According to r2SCAN+rVV10//rev-vdW-DF2, the reaction MoOCl<sub>4</sub>(g) + 2 HCOOH(g) → Mo(cr) + 2 CO<sub>2</sub>(g) + 1/2 O<sub>2</sub>(g) + 4 HCl(g) (remark: this method missed its lab check, putting depositions too far uphill) has an electronic energy of reaction of 3.31 eV, a thermodynamic driving force as ΔG of reaction at 200 °C, each gas at 1 bar of 0.81 eV, a thermodynamic driving force as ΔG of reaction at 300 °C, each gas at 1 bar of 0.36 eV and a thermodynamic driving force as ΔG of reaction at 400 °C, each gas at 1 bar of -0.08 eV.
According to r2SCAN+rVV10, polar orthorhombic (Pca21) Hf0.5Zr0.5O2 with Gd on 12.5% of the cation sites and compensating vacancies on 3.12% of the O sites ((111) film at +2% biaxial strain, one quasi-random Hf14Zr14Gd4O62 cell, uniform polarization reversal with oxygen crossing the cation planes, through Pbcm) (remark: the polar phase is strongly distorted) has a mean anion–cation relative displacement of 0.830 Å and a path-averaged Z* per anion of -2.01 e.
According to r2SCAN+rVV10, the removal of one surface atom as NH3(g) on H-covered ZrN(100) at a coverage of 9.5 H atoms/nm², starting from the clean surface (0.84 nm² cell) (remark: not checked against measurements; an upper bound) has a lowest removal energy found among the sites, with any ligands supplied by the surface of 3.39 eV.
At the DD-RSH-CAM level, a vanadium dopant on a cadmium site in zinc-blende CdS (No. 216) (remark: this method missed its lab check on levels) shows a spectral width of the emission at T = 300 K (h⁺ capture, initial q = 0) of 0.47 eV.
According to LC-ωPBE-D3(BJ)/SMD//B3LYP-D4 with no outer waters, the aqueous conversion of [Sr(C3H2O4)(H2O)7] (square antiprismatic, singlet, ligand bound by 1 carboxyl O) to [Sr(C3H2O4)(H2O)6] (square antiprismatic, singlet, ligand bound by 2 carboxyl O) (balanced by liquid water; ligand, in any protonation state: malonate) (remark: not checked against measurements) has a standard free energy change ΔG° at 25 °C of -3.9 kJ/mol.
According to r2SCAN on HSE06 geometries, Ga on Si's site next to interstitial C in 4H-SiC (P63mc) (4H polytype, charge 0, spin 1/2, on the quasi-cubic site of Si, about Cs symmetry, nucleus: Ga with 5 C at 1.96 to 2.21 Å, part of the defect, 2.2 Å from the atom with the most spin) has an e²qQ/h for ⁶⁹Ga of 66.1 MHz and a spin-up minus spin-down electron count in the atom's Voronoi cell of -0.002 electrons.
According to DFT-HSE06, an O vacancy in amorphous In-W-Zn oxide (In:W:Zn = 3:1:2) (mean over sites) (remark: a learned potential made the glass; not checked against measurements) has a minimum one-hop energy barrier for vacancy migration, charge +2 of 0.66 eV.
At the DFT-r2SCAN level, an O atom (bonded to 4 In; 3.87 Å from the defect) at interstitial H (charge -1; as a hydroxyl; nearest metals In at 2.8 Å, In at 2.8 Å, In at 3.0 Å, In at 3.0 Å and In at 3.2 Å) in amorphous In-Ga oxide (In:Ga = 2:1) (remark: not checked against measurements; a learned potential made the glass; metals trap two of the electrons, and in HSE06 such forms are almost never as stable as charge +1; includes a lasting rearrangement of the glass; without the cell's charged background, about 0.2 eV higher per unit of positive charge; with the core hole its sign may differ) shows an initial-state O 1s binding energy relative to the average for oxygen in the defect-free film of -0.02 eV and a ΔE<sub>B</sub>(O 1s, initial state) with respect to the same site in the defect-free cell of -0.18 eV.
At the DFT-r2SCAN level, HfC (Fm-3m) (in tension along [100], other stresses relaxed) (remark: past the first instability in r2SCAN) shows a frequency of the softest non-translational phonon mode in a small supercell under 10% tensile strain (negative values denote imaginary modes) of -2.16 THz and a frequency of the softest non-translational phonon mode in a small supercell under 15% tensile strain (negative values denote imaginary modes) of -4.67 THz.
According to r2SCAN ΔSCF on r2SCAN+rVV10 geometries, a Si atom (in C3H7Cl2Si; bonded to C and 2 Cl, and to O of the surface) of reacted Si(nPr)Cl3 (split into C3H7Cl2Si (on Cu and O) and Cl (on Cu)) on pristine Cu<sub>2</sub>O (111) facet (coverage 0.81 per nm²) (remark: not checked against measurements; another termination may be more stable; the surface is metastable, as it has a lower form; includes a rearrangement of the slab; other products may be lower; less sure, as electrons probably drifted into a level that the hole pulls down) has a core-level Si 2p3/2 binding-energy shift (relative to Si bonded to C and 3 Cl in gaseous Si(nPr)Cl3) of -1.06 eV and a final-state (screening) part of the Si 2p3/2 shift (relative to Si bonded to C and 3 Cl in gaseous Si(nPr)Cl3) of -1.64 eV.
According to HSE06 on r2SCAN geometries, a Zn atom (neighbours O at 1.92, 1.95 and 1.97 Å; H at 1.63 Å; nearest metal Ga at 3.09 Å; 1.63 Å from the defect) at an O vacancy holding one H (charge -1; as H on metal; the missing O was bonded to 1 Ga and 3 Zn; nearest metals Zn at 1.7 Å, Zn at 1.9 Å, Ga at 2.2 Å, Zn at 2.6 Å and Ga at 3.2 Å) in amorphous Ga-Zn-O with Ga:Zn = 1:1 (remark: such values missed their lab check; a learned potential made the glass; metals trap two of the electrons) has a ⁶⁷Zn quadrupolar coupling constant C_Q of -17.2 MHz and a η<sub>Q</sub> of 0.28.
According to r2SCAN+rVV10, the etch step *Zr + *OH + HF(g) + NH3(g) → *Zr-F + H2O(g) + NH3(g) (HF turning OH into H2O, with NH3 as the proton's relay) on hydroxylated monoclinic ZrO2(001), with 7.5 bridging OH per nm² (1.07 nm² cell) has an outward dipole difference per cell, μ<sub>final</sub> − μ<sub>initial</sub>, between the surfaces after and before the step, with any gaseous product desorbed of -0.07 e Å.